Task: estimate the PET-OMAD-S (machine-learned potential) result for MgScZr2C (P4/mmm).
Answer: E_form -0.4 eV atom⁻¹

Q: What does DD-PBE0 give for chalcopyrite CuGaTe2 (I-42d) (-1.5% uniaxial strain along [110])?
A: The calculated E_gap is 0.9 eV.
Measurements on unstrained CuGaTe2 (chalcopyrite, I-42d) find a band gap of 1.23 eV.

Task: estimate the r²SCAN result for Hf2Si (I4/mcm) (+2% uniaxial strain along [110]).
Answer: lowest optical-branch frequency at the BZ center (negative for an imaginary mode) 106.3 cm⁻¹

Task: estimate the r2SCAN+rVV10 result for TaGaSeCl4 (C2) (-3% uniaxial strain along [100]).
Answer: a 10.65 Å, b lattice parameter 5.706 Å, unit-cell edge length c 6.515 Å, theoretical density 4.306 g/cm^3, average nearest-neighbour interatomic distance 2.413 Å and shortest bond length from Cl to its first coordination sphere 2.353 Å

Q: What does r2SCAN+D3(BJ) give for SnMoS3Te (P3m1) (at 4 GPa)?
A: The average volume per atom is 20 Å³/atom.

Q: What does GGA-PBEsol give for YSc2In3TeS5 (Cm)?
A: The compression modulus is 26 GPa.

Task: estimate the optB88-vdW result for Zn7S4TeSe2 (Cm).
Answer: calculated lowest direct bandgap 0.812 eV

Q: What does DD-r2SCANH give for ZnTe (-1.6% uniaxial strain along [111])?
A: The calculated E_gap is 2.4 eV.
As measured, unstrained ZnTe (cubic, F-43m) has a band gap of 2.25 eV (300 K).

Q: What does r²SCAN give for In3P2As (P-3m1) (+0.5% uniaxial strain along [0001])?
A: The a is 3.914 Å, the unit-cell edge length c is 9.730 Å, the theoretical density is 6.192 g/cm^3, the average nearest-neighbour interatomic distance is 2.759 Å, the shortest bond length from P to its first coordination sphere is 2.735 Å and the longest P bond length in the first coordination shell is 2.767 Å.

Task: estimate the N12-SX result for Ba2SnBiO6 (Fm-3m).
Answer: D(E) averaged from about 0.2 eV below to about 0.2 eV above EF 0.098 states/eV per atom

Q: What does HSE give for Cs2Sn2Cl5I (Amm2) (-2% biaxial strain in the (001) plane)?
A: The longest Cs bond length in the first coordination shell is 3.916 Å and the out-of-plane strain ε⊥ for the (001) orientation is 1.150 %.

Q: What does r²SCAN give for Sc3In3HfSe8 (R-3m) (remark: without LO-TO splitting)?
A: The highest phonon wavenumber at q = 0 (without LO–TO splitting) is 267 cm⁻¹.